When SeO2 (P42/mbc) is measured, the refractive index is 1.76 (at 589 nm). TASK gives SeO2 (space group No. 26) a lowest photon energy hν with α ≥ 10 μm⁻¹ of 5.120 eV, a reflectivity at 589 nm of 10.19 %, a refractive index at 589 nm of 1.938, an Im(ñ) at 589 nm of 0.000, a refractive index at 193 nm of 2.191 and an Im(ñ) at 193 nm of 1.054. r²SCAN gives AuAl3In2Se8 (space group No. 81) a lowest photon energy hν with α ≥ 10 μm⁻¹ of 2.776 eV, a reflectivity at 589 nm of 23.25 %, a refractive index at 589 nm of 2.850, an Im(ñ) at 589 nm of 0.181, a refractive index at 193 nm of 2.411 and an Im(ñ) at 193 nm of 1.912. PBEsol gives Ag3P11 (space group Cm) (+2% biaxial strain in the (100) plane) a lowest photon energy hν with α ≥ 10 μm⁻¹ of 1.679 eV, a reflectivity at 589 nm of 42.90 %, a refractive index at 589 nm of 4.418, an Im(ñ) at 589 nm of 1.263, a refractive index at 193 nm of 1.694 and an Im(ñ) at 193 nm of 2.297. PBEsol predicts that AuAlSnSe4 (space group No. 5) (ordered I-4 structure) has a lowest photon energy hν with α ≥ 10 μm⁻¹ of 1.269 eV, a reflectivity at 589 nm of 28.93 %, a refractive index at 589 nm of 3.226, an Im(ñ) at 589 nm of 0.544, a refractive index at 193 nm of 1.890 and an Im(ñ) at 193 nm of 1.981. HSE06 predicts that HfSiC2 (space group No. 160) (under uniaxial strain of +0.75% in the [0001] direction) has a lowest photon energy hν with α ≥ 10 μm⁻¹ of 2.351 eV, a reflectivity at 589 nm of 31.00 %, a refractive index at 589 nm of 3.496, an Im(ñ) at 589 nm of 0.228, a refractive index at 193 nm of 2.344 and an Im(ñ) at 193 nm of 1.722. r²SCAN gives CuNbO3 (space group No. 14) ((001) plane strained biaxially by +2%) a lowest photon energy hν with α ≥ 10 μm⁻¹ of 1.530 eV, a reflectivity at 589 nm of 34.88 %, a refractive index at 589 nm of 3.134, an Im(ñ) at 589 nm of 1.470, a refractive index at 193 nm of 1.967 and an Im(ñ) at 193 nm of 1.477. ωB97X gives BaAg2SnSe3Te (space group No. 1) ((001) plane strained biaxially by -3%) a lowest photon energy hν with α ≥ 10 μm⁻¹ of 6.271 eV, a reflectivity at 589 nm of 13.73 %, a refractive index at 589 nm of 2.177, an Im(ñ) at 589 nm of 0.000, a refractive index at 193 nm of 3.039 and an Im(ñ) at 193 nm of 0.225. Experimentally, SrF2 (Fm-3m) at ambient pressure has a refractive index of 1.4316 (n_infinity, electronic long-wavelength limit). r²SCAN gives Ni2In-type SrF2 (space group P63/mmc) (at 12 GPa) a lowest photon energy hν with α ≥ 10 μm⁻¹ of 8.664 eV, a reflectivity at 589 nm of 5.279 %, a refractive index at 589 nm of 1.597, an Im(ñ) at 589 nm of 0.000, a refractive index at 193 nm of 1.712 and an Im(ñ) at 193 nm of 0.000. Experimentally, Kr (solid, Fm-3m) has a refractive index of 1.367 (at 589 nm, 67 K). MVS gives Kr (space group No. 229) a lowest photon energy hν with α ≥ 10 μm⁻¹ of 9.598 eV, a reflectivity at 589 nm of 2.160 %, a refractive index at 589 nm of 1.345, an Im(ñ) at 589 nm of 0.000, a refractive index at 193 nm of 1.415 and an Im(ñ) at 193 nm of 0.000. r²SCAN gives CdPbHg6Se8 (space group No. 6) a lowest photon energy hν with α ≥ 10 μm⁻¹ of 1.706 eV, a reflectivity at 589 nm of 29.27 %, a refractive index at 589 nm of 3.108, an Im(ñ) at 589 nm of 0.837, a refractive index at 193 nm of 2.048 and an Im(ñ) at 193 nm of 1.686. HSE06 gives Na2CdBr4 (space group No. 65) (under uniaxial strain of -1.5% in the [001] direction) a lowest photon energy hν with α ≥ 10 μm⁻¹ of 5.335 eV, a reflectivity at 589 nm of 7.739 %, a refractive index at 589 nm of 1.771, an Im(ñ) at 589 nm of 0.000, a refractive index at 193 nm of 2.150 and an Im(ñ) at 193 nm of 0.524. PBEsol predicts that Al3BNP3 (space group No. 8) ((010) plane strained biaxially by -2%) has a lowest photon energy hν with α ≥ 10 μm⁻¹ of 2.400 eV, a reflectivity at 589 nm of 32.49 %, a refractive index at 589 nm of 3.611, an Im(ñ) at 589 nm of 0.362, a refractive index at 193 nm of 1.821 and an Im(ñ) at 193 nm of 2.732.